Simulation summary

compound  space group  case  theory  remark  E$_{vac}$ − E$_{VBM}$ [eV]
α-NaO$_3$V (0 0 1)  -  11.1 Å thick  HISS  -  8.8
ordered K$_{0.2}$Na$_{0.8}$I (1 0 0)  Immm  6.9 Å thick  DFT-r2SCAN  -  5.6
Cs$_2$H$_6$IrK (1 1 0)  Fm$\bar{3}$m  9.3 Å thick  DFT-HSE06  -  4.2
Mg3BN3  P63/m  (0001) surface, 8.9 Å film  DFT-HSE06  -  5.5
GaLaO$_4$Sr (1 0 0)  I4mm  3.8 Å thick  r2SCAN+D3(BJ)-ATM  -  4.8
AgHgSI  P212121  (010) surface, 7.6 Å film  HSEsol  -  6.5
AsGaSZn (11$\bar{2}$0)  R3m  5.9 Å thick  DFT-r2SCAN  -  5.7
CaZrO3  -  (010) film, about 10 Å thick (on the ordered crystal's own axes)  DFT-PBEsol  -  3.2
BiF$_3$ (1 0 0)  Pnma  6.5 Å thick  DFT-HSE06  -  8.8
Pt$_4$S$_3$Se$_7$V  Cm  nanosheet, 2 monolayers  rVV10  doubtful  5.1
AlGaNSb (0 1 0)  Cc  3.7 Å thick  DFT-r2SCAN  -  5.4
AlIn$_4$N$_3$P$_2$ (11$\bar{2}$0)  R3m  5.5 Å thick  HISS+SOC  doubtful: this k-mesh is coarse for a metal  5.7
MoO$_4$Sr (1 0 0)  Cmcm  3.8 Å thick  DFT-r2SCAN  -  7.5
BaRb$_2$Se$_4$Sn$_2$ (1 0 0)  C2/m  8.1 Å thick  DFT-r2SCAN  -  4.9
SnN2  Pa-3  (001) surface, 10.2 Å film  DFT-r2SCAN  -  4.2
layered LiO$_2$Rh (11$\bar{2}$0)  -  4.6 Å thick  vdW-DF2  -  4.6